hexagonal AgIn (P-6m2, No. 187) (biaxially strained by +4.5% in the (0001) plane, cell otherwise fixed) was studied in PBEsol, where its mean distance to the nearest neighbour equals 2.983 Å, its shortest distance from In to its first shell of neighbours equals 2.983 Å and its longest distance from In to its first shell of neighbours equals 3.307 Å.

rhombohedral YFe3 (R-3m, No. 166) (biaxially strained by -2.4% in the (0001) plane, cell otherwise fixed) was studied in PBE, where its mean distance to the nearest neighbour equals 2.545 Å, its shortest distance from Fe to its first shell of neighbours equals 2.424 Å and its longest distance from Fe to its first shell of neighbours equals 2.519 Å.

monoclinic Zr2Ta5C7 (C2/m, No. 12) (+1.6% strain along the [001] axis, no transverse cell relaxation) was studied in PBEsol, where its mean distance to the nearest neighbour equals 2.234 Å, its shortest distance from Zr to its first shell of neighbours equals 2.295 Å and its longest distance from Zr to its first shell of neighbours equals 2.314 Å.

orthorhombic PdNiAg2 (Pmmm, No. 47) (biaxially strained by +1.6% in the (010) plane, cell otherwise fixed) was studied in PBE, where its mean distance to the nearest neighbour equals 2.779 Å, its shortest distance from Ag to its first shell of neighbours equals 2.743 Å and its longest distance from Ag to its first shell of neighbours equals 2.939 Å.

Within PBE, a sheet of ZrSeTe is found to have a mean distance to the nearest neighbour of 2.783 Å, a height between the outermost atoms of 3.535 Å, a lattice constant a of 3.807 Å and a mean distance from the Zr site to its 6 nearest neighbours of 2.825 Å.

Within PBEsol, orthorhombic Ge2S3Se (Imm2, No. 44) (lattice fixed to that of Sn2S3Se) is found to have a mean distance to the nearest neighbour of 2.498 Å and a mean distance from the Ge site to its 6 nearest neighbours of 2.529 Å.

Within PBE, hexagonal Ni7Al2Ga2 (P-6m2, No. 187) (biaxially strained by -3% in the (0001) plane, cell otherwise fixed) is found to have a mean distance to the nearest neighbour of 2.342 Å, a shortest distance from Ni to its first shell of neighbours of 2.245 Å and a longest distance from Ni to its first shell of neighbours of 2.675 Å.

An ultrathin sheet of W2SnS5Se was studied in PBE, where its mean distance to the nearest neighbour equals 2.456 Å, its height between the outermost atoms equals 3.310 Å, its lattice constant a equals 3.302 Å, its lattice constant b equals 18.36 Å and its mean distance from the Sn site to its 6 nearest neighbours equals 2.717 Å.

orthorhombic Co2PtNi (Cmmm, No. 65) (lattice fixed to that of Co2PtPd) was studied in PBE, where its mean distance to the nearest neighbour equals 2.658 Å and its mean distance from the Ni site to its 12 nearest neighbours equals 2.665 Å.

rhombohedral AuAlSeTe (R3m, No. 160) (lattice fixed to that of AuGaSeTe) was studied in PBEsol, where its mean distance to the nearest neighbour equals 2.479 Å and its mean distance from the Al site to its first shell of neighbours equals 2.347 Å.

Within PBE, rhombohedral Mg2Cd4ZnS7 (R-3m, No. 166) (biaxially strained by +2% in the (0001) plane, cell otherwise fixed) is found to have a mean distance to the nearest neighbour of 2.702 Å, a shortest distance from Cd to its first shell of neighbours of 2.754 Å and a longest distance from Cd to its first shell of neighbours of 2.773 Å.

rhombohedral Nb2CSi (R-3m, No. 166) (lattice fixed to that of Mo2CSi) was studied in r2SCAN, where its mean distance to the nearest neighbour equals 2.267 Å and its mean distance from the Nb site to its 3 nearest neighbours equals 2.129 Å.

Within LDA, orthorhombic Ti4CN3 (Pmmm, No. 47) (biaxially strained by -3% in the (010) plane, cell otherwise fixed) is found to have a mean distance to the nearest neighbour of 2.037 Å, a shortest distance from C to its first shell of neighbours of 2.036 Å and a longest distance from C to its first shell of neighbours of 2.093 Å.

Within r2SCAN+D3(BJ), orthorhombic silicon diphosphide (Pbam, No. 55) (sheared by +4.5% between the [010] and [001] axes) is found to have a mean distance to the nearest neighbour of 2.240 Å, a shortest distance from P to its first shell of neighbours of 2.232 Å and a longest distance from P to its first shell of neighbours of 2.326 Å.

Within PBE, tetragonal PtPdAu6 (P4/mmm, No. 123) (biaxially strained by +2.4% in the (001) plane, cell otherwise fixed) is found to have a mean distance to the nearest neighbour of 2.932 Å, a shortest distance from Pt to its first shell of neighbours of 2.932 Å and a longest distance from Pt to its first shell of neighbours of 2.978 Å.

Within r2SCAN, trigonal Lu2YSc3O9 (P3m1, No. 156) (lattice fixed to that of La2YSc3O9) is found to have a mean distance to the nearest neighbour of 2.232 Å and a mean distance from the Lu site to its 7 nearest neighbours of 2.381 Å.